Simulation summary

[r2SCAN] BaYPt2P2 (P-3m1), (11-20) surface, 4.1 Å film: electron work function = 3.38 eV
[HSEsol] cubic perovskite cesium calcium hydride: cell volume per atom = 18.9 Å³/atom
[PBEsol] orthorhombic KNaPtTe₂ (Cmc2₁), antimony-on-tellurium substitution (7-fold site), 1 in every 12 substituted: substitution energy E_sub = 1.20 eV
[r2SCAN] BaPbUCoO6 (F-43m) (remark: doubtful: the cell and its end members may not have kept one structure): Ba₂UCoO₆–Pb₂UCoO₆ mixing energy (Fm3̄m endmembers as reference) = 0.894 meV atom⁻¹
[r2SCAN] Y2Pt3PdGe4 (P-4m2), neutral Ge vacancy (site 3 of 3), 30-atom cell: DOS within ~0.4 eV of E_F = 0.455 states/eV per atom
[LDA] tetragonal K₂NaZnF₆ (I4/m), cadmium-on-zinc substitution, 1 in every 4 substituted: DOS within ~0.4 eV of E_F = 0.606 states/eV per atom
[r2SCAN] Ca4MnCu5Ni2As8 (I-42m): magnetization M = 0.13 μ_B/atom
[MS0] rhombohedral SrGe₂P₂ (R3̄m): DOS within ~0.4 eV of E_F = 0.074 states/eV per atom